{"compound": "TaCuZn2", "space_group": "P4/mmm", "method": "r2SCAN", "minimum Cu–Zn interatomic distance [Å]": 2.53, "Ta–Ta nearest-neighbor distance [Å]": 2.81}
{"compound": "CsLiNpO3", "space_group": "Cmcm", "method": "r2SCAN+U", "minimum Li–O interatomic distance [Å]": 1.92, "minimum Np–O interatomic distance [Å]": 2.27, "minimum Cs–O interatomic distance [Å]": 3.22}
{"compound": "BaMg4Ag2Au", "space_group": "R-3m", "method": "r2SCAN", "minimum Mg–Au interatomic distance [Å]": 2.65, "minimum Mg–Ag interatomic distance [Å]": 2.73, "minimum Ba–Mg interatomic distance [Å]": 3.70}
{"compound": "Fr(O2)4", "space_group": "Immm", "method": "r2SCAN", "O–O nearest-neighbor distance [Å]": 1.22, "minimum Fr–O interatomic distance [Å]": 3.35}
{"compound": "Sr3Ga4Si2", "space_group": "C2/m", "method": "r2SCAN", "Ga–Ga nearest-neighbor distance [Å]": 2.43, "minimum Ga–Si interatomic distance [Å]": 2.44, "minimum Sr–Ga interatomic distance [Å]": 3.34}
{"compound": "La4As2P", "space_group": "Cmcm", "method": "r2SCAN+rVV10", "minimum La–As interatomic distance [Å]": 2.92, "minimum La–P interatomic distance [Å]": 2.96}
{"compound": "Ac4Ni3FeO12", "space_group": "P-1", "method": "r2SCAN+U", "minimum Fe–O interatomic distance [Å]": 1.94, "minimum Ni–O interatomic distance [Å]": 1.95, "minimum Ac–O interatomic distance [Å]": 2.68}
{"compound": "Hf2ZrCo2", "space_group": "P4/mbm", "method": "r2SCAN", "minimum Hf–Co interatomic distance [Å]": 2.68, "minimum Zr–Co interatomic distance [Å]": 2.86}
{"compound": "SrPd2InGa", "space_group": "P4/nmm", "method": "r2SCAN", "minimum Pd–Ga interatomic distance [Å]": 2.51, "minimum Pd–In interatomic distance [Å]": 2.77, "minimum Sr–Pd interatomic distance [Å]": 3.34}
{"compound": "CsPb2NpO6", "space_group": "R3", "method": "r2SCAN", "minimum Np–O interatomic distance [Å]": 2.02, "minimum Pb–O interatomic distance [Å]": 2.26, "minimum Cs–O interatomic distance [Å]": 2.99}
{"compound": "Zr3NiIr2ZnAl2", "space_group": "Amm2", "method": "r2SCAN", "minimum Ni–Al interatomic distance [Å]": 2.44, "minimum Ni–Zn interatomic distance [Å]": 2.50, "minimum Ir–Al interatomic distance [Å]": 2.71, "minimum Zr–Ir interatomic distance [Å]": 2.75}
{"compound": "FeRh6Pd", "space_group": "P4/mmm", "method": "r2SCAN", "minimum Fe–Rh interatomic distance [Å]": 2.66, "Rh–Rh nearest-neighbor distance [Å]": 2.66, "minimum Rh–Pd interatomic distance [Å]": 2.69}